Relaxed structures from a DFT study of these cases:
- C on O's site with added F near the interface of amorphous SiO2 on amorphous InGaZnO4
- C on O's site near the interface of amorphous SiO2 on amorphous InGaZnO4

They can include metastable forms and reference structures, such as a clean host or a free molecule. Learned potentials proposed many of the starting structures, and made any amorphous part.

A periodic cell (CGa20In20O149Si35Zn20, charge +3, net moment 1 μB), relaxed in r2SCAN:
245
Lattice="11 0 0 0 11 0 0 0 26.3236" pbc="T T T"
O 6.924 4.469 0.045
Si 9.316 10.031 0.11
O 7.614 9.921 0.252
O 9.781 0.497 0.434
O 6.681 1.83 0.399
Zn 8.838 2.075 0.413
Zn 0.479 5.657 0.4
O 4.563 10.225 0.36
O 4.644 3.747 0.547
O 1.612 7.316 0.538
O 2.154 2.529 0.624
Ga 6.219 0.093 0.716
In 5.459 5.748 0.939
O 9.597 5.992 0.852
O 1.895 10.346 0.895
O 6.703 7.4 1.139
O 10.045 9.016 1.197
Ga 0.865 8.547 1.791
O 9.051 3.259 1.949
Zn 3.052 3.89 1.876
In 8.682 7.472 1.866
In 1.961 1.104 2.092
O 1.091 4.658 2.072
O 5.981 10.878 2.521
Zn 4.478 9.472 2.582
Ga 10.667 3.583 2.699
O 4.295 5.433 2.684
O 2.454 8.507 2.911
O 10.853 7.322 2.962
O 0.372 1.929 3.113
Zn 7.783 2.49 3.087
O 5.947 2.899 3.185
O 3.348 10.94 3.325
O 3.11 2.551 3.378
Zn 3.63 7.041 3.637
O 8.152 8.583 3.605
Zn 0.837 5.824 3.668
Ga 5.543 4.563 3.847
Zn 7.4 10.345 3.759
O 6.988 5.725 3.873
O 0.218 9.911 3.874
In 4.984 1.219 3.987
O 8.457 0.98 4.105
O 5.038 8.317 4.17
Ga 2.064 9.91 4.217
O 10.345 4.552 4.335
In 10.538 0.777 4.623
In 10.014 8.265 4.626
Zn 6.801 7.505 4.763
O 2.325 6.188 4.869
Ga 2.509 2.235 5.121
In 8.435 5.03 5.263
O 6.21 10.909 5.286
O 1.618 0.624 5.368
O 4.698 4.679 5.483
O 7.146 3.412 5.601
O 8.703 7.038 5.809
O 2.63 9.124 5.778
O 4.179 1.864 5.861
Zn 5.002 9.361 5.94
O 9.169 10.012 5.9
O 9.964 2.091 6.119
O 1.795 3.648 6.077
In 7.818 1.547 6.216
Zn 10.878 3.793 6.219
Ga 1.974 7.485 6.214
Ga 3.088 4.976 6.345
O 0.181 7.637 6.268
C 8.328 10.29 6.706
Ga 5.594 3.663 6.793
O 6.215 7.926 6.858
O 9.483 4.856 7.191
In 1.945 10.548 7.308
O 2.956 6.508 7.392
Ga 10.009 6.69 7.418
Ga 4.464 1.017 7.627
O 6.074 1.934 7.568
O 4.248 10.186 7.558
O 10.95 0.02 7.745
O 6.524 4.989 7.788
Ga 7.545 8.712 7.848
O 3.881 3.968 7.895
Zn 10.337 1.753 8.146
O 2.697 1.3 8.186
O 8.445 2.258 8.329
Zn 5.596 6.651 8.365
O 9.196 8.077 8.404
Ga 7.936 4.064 8.626
Ga 2.405 3.024 8.652
O 0.562 3.28 8.749
O 0.385 6.223 8.704
O 1.508 8.968 8.668
Zn 10.542 9.422 8.654
Ga 6.803 1.504 9.383
In 2.283 7.065 9.396
O 4.375 7.688 9.48
O 6.909 9.262 9.47
O 5.053 0.762 9.609
Ga 10.796 4.753 9.632
In 4.793 9.665 9.698
Zn 4.916 4.224 9.919
O 8.958 4.957 9.879
O 6.662 3.298 9.955
O 3.258 3.068 10.335
O 6.227 6.044 10.461
Zn 1.313 9.763 10.55
O 3.445 5.634 10.591
O 10.438 10.371 10.588
O 7.762 0.664 10.718
In 8.386 9.61 10.962
O 3.135 10.214 11.005
In 3.518 1.235 11.249
Ga 7.913 5.829 11.215
O 0.544 4.988 11.313
O 1.579 7.97 11.275
O 9.759 2.525 11.378
Ga 4.771 6.724 11.397
Zn 2.382 4.303 11.572
O 8.893 7.331 11.62
Ga 10.664 0.958 11.735
O 1.394 1.567 11.942
In 7.702 2.529 11.858
O 5.613 2.118 12.186
O 4.863 8.428 12.159
O 7.602 4.556 12.543
In 0.308 6.851 12.478
Zn 10.509 3.852 12.586
O 7.636 9.487 12.871
In 2.86 8.867 12.965
O 4.613 5.646 13.101
O 9.982 10.99 13.206
O 3.632 1.05 13.367
O 2.479 4.125 13.492
O 2.256 6.806 13.541
Zn 8.566 7.847 13.544
Si 5.194 1.462 13.64
O 10.188 5.51 13.634
O 10.445 8.369 13.636
Ga 5.846 9.15 13.645
O 1.411 10.133 13.735
O 6 0.061 13.856
Zn 7.985 0.136 13.892
O 8.263 2.045 13.984
In 6.107 4.346 14.023
Si 3.185 5.54 13.976
In 1.879 2.012 14.057
O 10.86 2.677 14.095
Si 10.864 9.878 14.06
O 6.785 7.73 14.465
O 4.173 9.116 14.645
O 5.393 2.598 14.734
Si 9.488 2.54 14.966
Si 9.818 5.439 15.224
O 9.093 4.02 15.499
O 3.565 5.557 15.532
O 8.78 6.664 15.543
O 10.318 10.05 15.584
O 6.475 5.349 15.689
Si 7.135 6.778 15.76
O 2.124 1.993 16.032
O 0.17 5.589 16.073
O 9.749 1.536 16.193
Si 4.089 9.633 16.211
O 5.41 10.528 16.4
O 2.765 10.479 16.536
O 7.922 10.744 16.473
Si 9.53 10.993 16.635
O 4.468 3.661 17.083
Si 3.696 5.057 17.078
O 6.718 7.499 17.13
Si 2.504 0.966 17.191
O 4.225 8.399 17.225
Si 6.564 0.126 17.332
O 6.371 1.724 17.46
Si 0.656 5.471 17.611
O 2.183 4.944 17.66
O 3.838 1.359 18.042
Si 5.018 2.464 17.995
O 4.589 6.035 18.015
Si 5.319 7.467 17.97
O 10.001 10.701 18.132
O 0.575 6.963 18.245
O 1.321 0.889 18.283
O 10.642 4.489 18.406
O 6.549 10.466 18.811
Si 10.938 0.668 19.052
O 10.074 2.025 19.225
O 5.772 8.02 19.43
O 5.395 3.047 19.461
O 2.584 8.074 19.603
Si 10.361 3.536 19.683
Si 1.131 7.359 19.703
Si 5.884 9.559 19.974
O 4.341 9.927 20.334
O 3.141 4.031 20.387
O 0.219 0.008 20.487
O 0.142 8.375 20.483
O 0.672 3.47 20.619
O 9.116 4.093 20.588
O 1.298 6 20.553
Si 4.709 3.838 20.671
O 5.303 5.337 20.874
Si 3.309 8.801 20.863
Si 1.772 4.547 21.043
Si 0.58 9.693 21.335
O 6.691 9.72 21.359
O 2.155 9.56 21.706
O 4.015 7.628 21.759
O 4.908 3 22.044
Si 5.008 6.391 22.06
Si 8.809 3.922 22.161
O 7.513 3.01 22.436
O 6.452 6.987 22.447
O 1.927 4.665 22.648
O 10.808 9.781 22.74
O 8.889 8.004 22.835
O 6.054 0.827 22.892
O 10.148 3.349 22.871
O 8.537 5.359 22.936
Si 6.717 10.356 22.858
Si 6.097 2.425 22.962
Si 7.859 6.824 23.166
O 8.298 10.562 23.198
O 4.388 5.525 23.32
Si 9.418 9.427 23.426
Si 2.952 4.958 23.84
O 5.999 9.448 23.985
Si 10.561 3.339 24.431
O 5.819 2.898 24.5
O 0.727 2.253 24.718
O 3.012 3.555 24.68
O 2.392 6.195 24.762
O 7.593 6.824 24.788
O 9.662 9.321 25.025
O 10.9 4.818 25.051
O 2.92 0.782 25.192
O 9.109 3.079 25.166
O 2.776 8.986 25.162
Si 2.228 2.284 25.335
In 8.711 5.164 25.541
In 6.276 8.322 25.613
Si 2.796 7.442 25.709
Si 3.024 10.363 25.999
Si 5.95 3.178 26.073
O 4.355 7.212 26.189

A periodic cell (CGa20In20O149Si35Zn20, charge +3, net moment 1 μB), relaxed in r2SCAN:
245
Lattice="11 0 0 0 11 0 0 0 26.3236" pbc="T T T"
O 7.468 9.79 0.153
Si 9.137 10.034 0.24
O 4.574 10.147 0.311
O 6.596 1.781 0.351
Zn 0.447 5.683 0.508
O 1.533 7.369 0.522
O 4.591 3.694 0.554
Ga 6.169 0.053 0.669
Zn 8.694 2.108 0.691
O 2.114 2.437 0.714
O 1.87 10.326 0.793
In 5.392 5.702 0.878
O 9.544 5.883 0.951
O 9.964 8.871 1.026
O 9.135 0.32 1.245
O 6.545 7.404 1.197
In 8.59 7.408 1.807
Ga 0.899 8.674 1.837
Zn 2.959 3.843 1.928
In 1.805 0.954 2.164
O 9.037 3.27 2.177
O 1.075 4.695 2.175
O 6.144 10.855 2.529
Zn 4.652 9.339 2.59
O 4.275 5.374 2.653
Ga 10.685 3.607 2.845
O 2.681 8.433 2.784
Zn 8.09 10.611 2.97
O 6.067 2.948 3.094
O 10.945 7.462 3.066
O 0.675 10.171 3.206
O 3.509 10.887 3.172
O 0.404 1.982 3.304
O 3.106 2.498 3.421
O 8.231 8.724 3.397
In 4.953 1.331 3.628
Zn 7.905 2.653 3.561
Zn 3.594 6.946 3.627
Ga 5.59 4.593 3.746
O 7.073 5.685 3.772
Zn 0.801 5.899 3.822
Ga 2.291 9.806 4.098
O 5.063 8.201 4.221
O 8.576 0.946 4.29
Zn 6.858 7.584 4.449
O 10.358 4.559 4.479
In 10.702 0.591 4.698
In 9.919 8.265 4.699
O 2.402 6.107 4.929
Ga 2.67 2.1 5.21
O 1.803 0.451 5.361
O 4.828 4.513 5.421
In 8.412 5.162 5.371
O 7.416 3.287 5.541
O 6.657 10.226 5.596
O 4.436 1.602 5.688
O 8.377 7.218 5.686
O 2.673 8.923 5.664
O 10.212 9.915 5.868
O 0.093 7.031 6.07
Zn 4.704 8.707 6.143
O 1.977 3.515 6.236
Zn 10.973 3.738 6.244
Ga 3.238 4.96 6.273
In 8.247 1.546 6.422
O 10.338 1.904 6.352
Ga 1.858 7.416 6.414
C 7.448 10.297 6.478
Ga 5.771 3.566 6.745
O 6.076 7.716 7.103
O 9.504 4.822 7.214
In 2.141 10.447 7.267
O 3.055 6.401 7.408
O 6.252 1.824 7.53
O 4.313 10.077 7.526
Ga 4.628 0.911 7.552
Ga 10.162 6.538 7.615
O 6.718 4.909 7.665
Zn 10.538 9.412 7.727
Ga 7.548 8.567 7.762
O 2.86 1.315 7.943
O 4.11 3.894 7.857
O 1.452 8.55 8.017
O 9.261 8.048 8.243
Zn 10.546 1.627 8.406
Ga 2.493 3.025 8.427
O 8.624 2.215 8.457
Zn 5.661 6.487 8.526
O 0.447 10.939 8.479
Ga 8.047 4.035 8.639
O 0.658 3.233 8.772
O 0.485 6.061 8.81
Ga 6.8 1.498 9.437
In 2.326 7.002 9.401
O 7.011 9.3 9.399
O 4.345 7.672 9.544
O 5.059 0.724 9.582
Ga 10.861 4.598 9.758
In 4.874 9.62 9.772
O 6.687 3.321 9.899
Zn 4.885 4.077 9.899
O 9.027 4.974 9.892
O 3.189 3.012 10.216
Zn 1.006 9.807 10.191
O 6.324 6.169 10.447
O 3.553 5.541 10.554
O 2.921 10.178 10.733
O 7.697 0.736 10.826
O 10.328 10.483 10.833
In 8.406 9.686 10.937
In 3.222 1.164 11.085
O 1.419 8.059 11.058
Ga 7.985 5.879 11.227
O 9.805 2.62 11.407
O 0.605 5.003 11.378
Ga 4.797 6.747 11.375
Zn 2.427 4.265 11.536
O 9 7.356 11.635
Ga 10.609 1.008 11.886
In 7.765 2.641 11.875
O 1.327 1.676 11.987
O 4.827 8.557 12.03
O 5.695 2.469 12.271
In 0.193 6.958 12.37
O 7.625 4.656 12.555
Zn 10.585 3.914 12.677
In 2.764 8.965 12.796
O 7.623 9.522 12.841
O 3.632 1.117 13.14
O 4.606 5.758 13.079
O 9.943 0.108 13.409
O 2.235 6.896 13.36
Si 5.157 1.564 13.543
O 2.504 4.194 13.459
Zn 8.547 7.924 13.564
Ga 5.798 9.236 13.559
O 5.977 0.162 13.685
O 10.234 5.58 13.655
O 10.437 8.447 13.668
O 1.388 10.214 13.719
Zn 7.946 0.206 13.88
In 6.022 4.287 13.933
Si 3.15 5.651 13.908
In 1.926 2.085 14.048
O 8.236 2.135 14.013
O 10.866 2.711 14.146
Si 10.859 9.939 14.142
O 6.672 7.775 14.375
O 4.106 9.231 14.52
O 5.196 2.595 14.755
Si 9.477 2.593 14.998
Si 9.772 5.517 15.216
O 8.675 6.719 15.43
O 9.094 4.082 15.518
O 3.445 5.678 15.487
O 6.391 5.356 15.57
Si 7.02 6.797 15.646
O 10.377 10.073 15.694
O 2.109 2.083 16.017
O 0.055 5.729 16.147
Si 4.052 9.717 16.101
O 9.723 1.584 16.225
O 5.397 10.59 16.286
O 2.748 10.576 16.475
O 7.902 10.798 16.454
Si 9.513 0.038 16.668
O 4.394 3.746 17.035
Si 3.601 5.132 17.021
O 6.631 7.504 17.034
O 4.171 8.477 17.114
Si 2.472 1.04 17.168
Si 6.514 0.195 17.267
O 6.314 1.795 17.402
O 2.101 4.989 17.629
Si 0.582 5.536 17.657
Si 4.971 2.555 17.941
Si 5.24 7.53 17.88
O 3.797 1.441 18.03
O 4.483 6.116 17.961
O 1.264 0.945 18.234
O 9.928 10.77 18.19
O 0.537 7.008 18.334
O 10.599 4.54 18.482
O 6.452 10.539 18.749
Si 10.917 0.72 19.071
O 10.051 2.071 19.296
O 5.704 8.082 19.334
O 5.37 3.166 19.396
O 2.57 8.056 19.69
Si 10.349 3.579 19.759
Si 1.097 7.384 19.79
Si 5.821 9.605 19.909
O 4.29 9.961 20.332
O 3.137 4.164 20.352
O 0.276 0.05 20.487
Si 4.703 3.931 20.633
O 0.119 8.423 20.556
O 0.681 3.482 20.664
O 9.14 4.145 20.716
O 1.219 6.031 20.659
O 5.328 5.407 20.917
Si 3.308 8.82 20.919
Si 1.766 4.58 21.071
O 6.65 9.714 21.288
Si 0.586 9.749 21.376
O 4.078 7.688 21.822
O 2.153 9.572 21.772
O 4.88 3.052 21.985
Si 5.042 6.428 22.133
Si 8.805 3.97 22.281
O 7.461 3.12 22.53
O 6.503 6.989 22.559
O 1.953 4.615 22.671
O 5.999 0.858 22.776
O 10.794 9.884 22.766
Si 6.666 10.383 22.775
Si 6.034 2.451 22.929
O 10.083 3.31 23.025
O 8.607 5.424 23.091
O 8.246 10.662 23.056
O 8.908 8.121 23.198
Si 7.888 6.885 23.347
O 4.377 5.553 23.376
Si 9.406 9.657 23.503
Si 2.932 4.963 23.878
O 5.997 9.482 23.935
O 5.689 2.849 24.474
Si 10.541 3.241 24.574
O 2.301 6.207 24.741
O 0.732 2.173 24.798
O 2.953 3.586 24.771
O 7.541 6.809 24.95
O 2.78 8.979 25.101
O 9.7 10.029 25.069
O 2.99 0.802 25.203
O 10.861 4.731 25.184
Si 2.236 2.266 25.412
O 9.14 2.909 25.373
In 8.697 5.076 25.596
In 6.095 8.306 25.579
Si 2.711 7.449 25.689
Si 5.87 3.127 26.041
Si 3.03 10.348 25.955
O 4.276 7.166 26.14
O 6.868 4.407 26.316

A periodic cell (CGa20In20O149Si35Zn20, charge +4), relaxed in r2SCAN:
245
Lattice="11 0 0 0 11 0 0 0 26.3236" pbc="T T T"
Si 9.34 10.074 0.139
O 7.674 10.013 0.308
O 6.651 1.828 0.358
Zn 0.473 5.664 0.438
O 4.603 10.203 0.35
Zn 8.69 2.132 0.554
O 4.558 3.654 0.592
O 1.592 7.337 0.551
Ga 6.201 0.104 0.71
O 9.847 0.536 0.681
O 1.913 2.377 0.683
O 1.854 10.257 0.791
In 5.387 5.734 0.894
O 9.567 5.91 0.905
O 10.062 8.983 1.116
O 6.625 7.45 1.151
In 0.788 0.829 1.619
In 8.671 7.478 1.755
Zn 2.853 3.686 1.91
Ga 0.945 8.615 1.862
O 9.02 3.195 2.113
O 1.034 4.688 2.147
O 4.274 5.486 2.64
O 6.135 10.942 2.57
Zn 4.629 9.431 2.687
Ga 10.626 3.642 2.832
O 2.653 8.521 2.826
O 6.039 3.015 3.044
O 10.922 7.456 3.082
O 0.575 10.212 3.222
O 0.338 1.993 3.268
Zn 7.827 10.509 3.343
O 3.603 10.932 3.337
O 8.215 8.68 3.421
Zn 7.853 2.671 3.497
In 4.847 1.486 3.606
O 3.182 2.812 3.618
Zn 3.553 7.007 3.623
Ga 5.516 4.633 3.736
O 7.063 5.665 3.744
Zn 0.799 5.879 3.786
Ga 2.25 9.987 4.078
O 5.062 8.233 4.29
O 8.527 0.968 4.354
Zn 6.818 7.506 4.396
O 10.303 4.576 4.461
In 10.701 0.611 4.735
In 9.905 8.246 4.73
O 2.356 6.145 4.928
Ga 2.66 2.18 5.26
O 1.785 0.534 5.404
O 4.842 4.655 5.443
In 8.334 5.181 5.406
O 7.337 3.309 5.462
O 2.569 8.992 5.637
O 8.314 7.239 5.707
O 6.864 10.263 5.689
O 4.489 1.812 5.801
O 9.999 9.953 5.905
O 0.063 7.053 6.101
Zn 10.976 3.791 6.218
Zn 4.609 8.615 6.198
O 10.359 1.941 6.347
O 1.953 3.577 6.325
Ga 3.227 5.01 6.262
In 8.283 1.743 6.41
Ga 1.839 7.453 6.395
C 7.492 9.757 6.491
Ga 5.665 3.479 6.68
O 9.493 4.799 7.187
O 6.036 7.649 7.183
In 2.141 10.448 7.29
O 3.141 6.498 7.364
O 6.371 1.652 7.505
O 4.308 10.05 7.5
Ga 4.652 0.875 7.593
O 6.693 4.81 7.617
Ga 10.2 6.47 7.652
Zn 10.505 9.367 7.731
O 4.113 3.929 7.874
O 2.879 1.308 7.977
Ga 7.512 8.259 8.027
O 1.422 8.528 8.022
O 9.287 7.946 8.317
Zn 10.572 1.608 8.433
Ga 2.507 3.034 8.444
O 8.668 2.214 8.46
Zn 5.438 6.305 8.46
O 0.422 10.903 8.456
Ga 8.005 4.016 8.667
O 0.552 5.946 8.776
O 0.674 3.17 8.852
Ga 6.836 1.427 9.432
In 2.307 6.996 9.407
O 7.023 9.238 9.5
O 5.08 0.68 9.565
O 4.322 7.655 9.559
Ga 10.848 4.54 9.79
In 4.878 9.589 9.846
O 6.701 3.251 9.894
O 9.019 4.996 9.862
Zn 4.918 4.015 10.034
O 3.209 2.998 10.235
Zn 0.993 9.798 10.214
O 6.279 6.079 10.412
O 3.526 5.526 10.556
O 2.914 10.167 10.746
O 7.712 0.692 10.837
O 10.33 10.501 10.833
In 8.432 9.661 11.044
In 3.187 1.155 11.105
O 1.396 8.044 11.053
Ga 7.951 5.865 11.221
O 9.774 2.633 11.402
O 0.578 5.003 11.398
Ga 4.783 6.728 11.366
Zn 2.397 4.252 11.539
O 8.936 7.361 11.639
Ga 10.592 1.026 11.899
In 7.736 2.588 11.905
O 1.306 1.705 11.987
O 4.842 8.551 12.026
O 5.649 2.43 12.214
In 0.198 6.952 12.391
O 7.602 4.627 12.539
Zn 10.527 3.929 12.687
In 2.768 8.961 12.821
O 7.638 9.523 12.943
O 4.606 5.75 13.072
O 3.6 1.108 13.155
O 9.923 0.115 13.409
O 2.238 6.896 13.364
Si 5.133 1.559 13.52
O 2.493 4.199 13.461
Zn 8.539 7.885 13.605
O 10.423 8.452 13.647
Ga 5.803 9.222 13.583
O 5.954 0.161 13.676
O 10.18 5.598 13.652
O 1.374 10.214 13.693
Si 3.154 5.647 13.911
Zn 7.914 0.195 14.024
O 8.217 2.133 14.036
In 6.03 4.306 13.96
In 1.909 2.109 14.054
O 10.846 2.721 14.139
Si 10.847 9.944 14.126
O 6.641 7.722 14.378
O 4.11 9.21 14.531
O 5.2 2.603 14.721
Si 9.467 2.6 15.008
Si 9.764 5.524 15.228
O 9.089 4.088 15.53
O 3.47 5.67 15.484
O 8.672 6.729 15.461
O 6.412 5.333 15.615
Si 7.012 6.787 15.675
O 10.38 10.068 15.684
O 2.115 2.096 16.015
O 0.078 5.728 16.113
Si 4.052 9.707 16.112
O 9.732 1.583 16.223
O 5.408 10.568 16.288
O 7.904 10.808 16.407
O 2.75 10.579 16.451
Si 9.521 0.035 16.659
O 4.413 3.734 17.034
Si 3.615 5.118 17.021
O 6.62 7.514 17.047
O 4.163 8.479 17.139
Si 2.471 1.038 17.155
Si 6.521 0.18 17.27
O 6.314 1.776 17.41
O 2.11 4.961 17.61
Si 0.6 5.534 17.629
Si 4.969 2.54 17.949
Si 5.233 7.527 17.902
O 3.793 1.427 18.024
O 4.483 6.109 17.967
O 1.251 0.932 18.202
O 9.91 10.769 18.184
O 0.582 7.009 18.293
O 10.586 4.563 18.443
O 6.498 10.51 18.746
Si 10.906 0.734 19.047
O 10.043 2.089 19.246
O 5.351 3.141 19.41
O 5.715 8.071 19.356
Si 10.322 3.597 19.714
Si 1.131 7.398 19.749
O 2.606 8.069 19.655
Si 5.855 9.597 19.922
O 4.328 9.968 20.335
O 3.111 4.138 20.372
O 0.271 0.088 20.47
O 0.149 8.454 20.479
O 0.641 3.519 20.637
Si 4.677 3.906 20.645
O 9.086 4.143 20.649
O 1.244 6.059 20.645
O 5.301 5.387 20.917
Si 3.324 8.831 20.896
Si 1.739 4.592 21.067
O 6.674 9.715 21.312
Si 0.606 9.768 21.319
O 2.169 9.603 21.725
O 4.048 7.683 21.818
O 4.853 3.028 21.999
Si 4.995 6.411 22.125
Si 8.769 3.96 22.217
O 7.439 3.102 22.502
O 6.439 6.98 22.578
O 1.898 4.616 22.677
O 10.811 9.862 22.709
O 6.018 0.851 22.804
Si 6.709 10.395 22.794
Si 6.02 2.446 22.937
O 10.076 3.326 22.933
O 8.885 8.075 22.921
O 8.558 5.4 23.038
O 8.29 10.649 23.091
Si 7.875 6.876 23.255
O 4.333 5.526 23.36
Si 9.417 9.546 23.388
Si 2.891 4.959 23.876
O 6.056 9.517 23.993
O 5.675 2.845 24.487
Si 10.519 3.277 24.481
O 0.68 2.168 24.718
O 2.905 3.587 24.791
O 2.306 6.215 24.756
O 7.644 6.89 24.887
O 9.708 9.611 24.986
O 10.868 4.747 25.12
O 2.833 8.986 25.128
O 2.946 0.802 25.223
O 9.087 2.999 25.258
Si 2.167 2.26 25.381
In 8.682 5.123 25.549
In 6.185 8.332 25.594
Si 2.756 7.45 25.696
Si 3.055 10.358 25.985
Si 5.846 3.152 26.05
O 4.33 7.177 26.119
O 6.818 4.467 26.284

A periodic cell (CGa20In20O149Si35Zn20, charge +4), relaxed in r2SCAN:
245
Lattice="11 0 0 0 11 0 0 0 26.3236" pbc="T T T"
O 6.795 4.344 0.112
O 7.412 9.749 0.185
Si 9.08 10.002 0.243
O 6.454 1.73 0.323
Zn 0.471 5.676 0.323
Zn 8.631 2.009 0.53
O 4.468 3.72 0.519
O 4.333 10.201 0.479
O 1.954 2.498 0.604
O 1.564 7.33 0.59
Ga 6.039 10.976 0.578
In 5.354 5.703 0.898
O 1.646 10.313 0.868
O 9.626 5.914 0.983
O 9.933 8.867 1.04
O 6.637 7.312 1.077
O 9.086 0.311 1.219
Zn 2.934 3.912 1.833
Ga 0.783 8.614 1.794
O 9.017 3.364 1.879
In 8.59 7.366 1.908
O 1.097 4.736 2.037
In 1.77 1.097 2.083
Zn 4.419 9.512 2.542
O 6.018 10.942 2.479
Ga 10.64 3.693 2.629
O 4.29 5.507 2.688
O 2.423 8.557 2.899
Zn 7.974 10.735 2.93
O 5.98 3.169 3.012
O 10.789 7.446 3.025
O 0.237 2.004 3.083
O 3.287 0.006 3.158
Zn 7.829 2.852 3.244
O 3.018 2.597 3.323
In 4.876 1.483 3.44
O 8.183 8.86 3.376
Zn 3.547 7.082 3.549
Zn 0.829 5.95 3.61
O 7.139 5.964 3.653
O 0.236 10.04 3.713
Ga 5.675 4.799 3.808
O 8.393 1.211 4.146
O 4.981 8.387 4.138
Ga 2.072 9.99 4.188
O 10.353 4.686 4.257
Zn 6.805 7.795 4.421
In 9.942 8.508 4.632
In 10.556 0.84 4.67
O 2.315 6.235 4.85
Ga 2.661 2.173 5.171
In 8.563 5.431 5.243
O 1.651 0.621 5.32
O 7.313 3.788 5.344
O 4.814 4.84 5.445
O 4.415 1.59 5.473
O 8.383 7.447 5.698
O 2.574 9.119 5.743
O 9.3 10.239 5.825
O 1.976 3.673 6.037
O 10.183 2.266 6.121
Zn 0.058 3.985 6.054
Zn 4.669 8.814 6.063
In 8.084 2.051 6.168
O 0.071 7.514 6.175
Ga 1.864 7.51 6.207
Ga 3.177 5.091 6.298
C 8.284 10.131 6.602
Ga 5.763 4.019 6.802
O 7.606 0.142 6.93
O 6.038 7.785 6.973
O 9.687 5.052 7.058
Ga 4.747 1.082 7.328
O 6.196 2.292 7.295
O 2.951 6.609 7.346
O 4.341 10.229 7.326
In 2.118 10.589 7.381
Ga 7.714 8.443 7.463
O 2.949 1.499 7.722
Ga 10.32 6.681 7.682
O 0.152 0.119 7.805
O 6.79 5.162 7.841
O 4.028 4.146 7.874
Zn 10.525 1.849 8.112
O 8.607 2.402 8.305
O 9.336 8.039 8.411
O 1.517 8.862 8.531
Ga 2.604 3.062 8.556
Zn 10.583 9.508 8.582
Ga 8.009 4.123 8.75
Zn 5.883 6.803 8.689
O 0.754 3.267 8.767
O 0.59 6.139 8.898
O 5.362 0.774 9.176
Ga 7.038 1.512 9.197
O 7.018 8.972 9.252
In 2.438 7.091 9.427
In 4.991 9.716 9.372
O 4.442 7.749 9.643
Ga 10.95 4.623 9.745
O 6.741 3.274 9.939
Zn 4.992 4.214 9.927
O 9.114 4.969 9.921
O 3.373 2.996 10.277
O 3.195 10.426 10.302
Zn 1.433 9.705 10.491
O 10.509 10.264 10.536
O 7.911 0.604 10.552
O 3.555 5.587 10.599
O 6.322 6.081 10.591
In 8.4 9.495 10.76
In 3.576 1.173 11.236
Ga 8.02 5.757 11.309
O 9.838 2.471 11.359
O 0.665 4.879 11.408
O 1.687 7.996 11.371
Ga 4.787 6.742 11.484
Ga 10.706 0.859 11.648
Zn 2.518 4.229 11.578
O 9.059 7.223 11.656
In 7.749 2.412 11.815
O 1.454 1.409 11.935
O 5.67 1.804 12.079
O 4.703 8.391 12.349
In 0.262 6.795 12.406
O 7.616 4.426 12.53
Zn 10.61 3.744 12.653
O 7.587 9.396 12.659
O 4.621 5.576 13.134
O 10.029 10.896 13.128
O 3.697 0.853 13.337
In 2.773 8.635 13.298
O 2.571 3.949 13.49
Zn 8.599 7.891 13.515
Si 5.254 1.306 13.604
O 10.197 5.428 13.623
O 2.186 6.61 13.577
Zn 8.053 0.01 13.688
O 10.502 8.301 13.664
Ga 5.809 9.099 13.713
O 8.298 1.918 13.915
O 1.425 10.101 13.899
Si 3.19 5.389 14.003
O 6.087 10.947 13.972
In 1.911 1.799 14.053
O 10.897 2.539 14.129
In 6.161 4.304 14.055
Si 10.848 9.826 14.084
O 6.893 7.804 14.529
O 5.434 2.522 14.609
O 4.175 9.055 14.824
Si 9.484 2.435 14.943
Si 9.818 5.352 15.211
O 9.06 3.929 15.422
O 10.127 9.993 15.528
O 3.553 5.506 15.554
O 8.804 6.583 15.574
O 6.444 5.389 15.67
Si 7.177 6.779 15.799
O 2.235 1.922 16.006
O 0.166 5.465 16.071
O 9.684 1.468 16.205
Si 4.087 9.613 16.376
O 5.366 10.564 16.528
O 2.741 10.427 16.698
O 7.878 10.68 16.708
Si 9.47 10.932 16.68
O 4.481 3.623 17.053
Si 3.698 5.017 17.1
Si 2.526 0.965 17.248
O 6.734 7.46 17.184
O 4.244 8.383 17.386
Si 6.521 0.123 17.49
O 6.37 1.73 17.602
Si 0.639 5.391 17.617
O 2.186 4.92 17.687
O 4.611 5.976 18.042
Si 5.348 7.407 18.05
O 3.831 1.378 18.131
Si 5.003 2.487 18.06
O 10.121 10.615 18.102
O 1.313 1.015 18.3
O 0.491 6.882 18.253
O 10.65 4.376 18.4
Si 10.955 0.643 19.044
O 6.436 10.466 18.969
O 10.008 1.939 19.233
O 5.307 3.18 19.493
O 5.785 7.95 19.519
Si 10.328 3.447 19.683
Si 0.96 7.296 19.738
O 2.463 7.91 19.704
Si 5.761 9.494 20.063
O 4.192 9.81 20.337
O 3.07 4.276 20.42
O 9.054 4.006 20.535
O 10.997 8.379 20.464
O 0.266 10.995 20.476
O 0.635 3.385 20.643
O 0.98 5.955 20.635
Si 4.619 3.955 20.707
Si 3.182 8.698 20.925
O 5.337 5.385 21.029
Si 1.633 4.559 21.081
Si 0.481 9.666 21.34
O 6.486 9.639 21.495
O 2.028 9.443 21.778
O 3.941 7.603 21.871
O 4.719 3.042 22.043
Si 8.684 3.971 22.097
Si 4.947 6.398 22.221
O 7.332 3.152 22.434
O 1.786 4.657 22.689
O 8.524 5.5 22.668
O 10.665 9.838 22.714
O 5.895 0.891 22.837
O 6.324 7.046 22.788
Si 5.938 2.489 22.932
O 9.946 3.337 22.901
Si 6.558 10.425 22.91
O 8.146 10.703 23.141
O 8.745 8.151 23.188
Si 7.85 6.817 23.271
O 4.255 5.503 23.423
Si 9.302 9.654 23.499
Si 2.812 4.912 23.881
O 5.89 9.64 24.171
Si 10.394 3.229 24.438
O 5.653 2.933 24.476
O 0.579 2.15 24.675
O 2.856 3.489 24.681
O 2.226 6.117 24.853
O 7.644 6.609 24.891
O 10.728 4.692 25.111
O 9.642 9.974 25.072
O 2.78 0.731 25.214
O 8.995 2.878 25.239
O 2.655 8.949 25.159
Si 2.067 2.224 25.323
In 6.227 8.145 25.484
Si 2.703 7.412 25.718
In 8.65 4.976 25.799
Si 2.838 10.316 26.02
Si 5.77 3.118 26.054
O 4.284 7.168 26.107
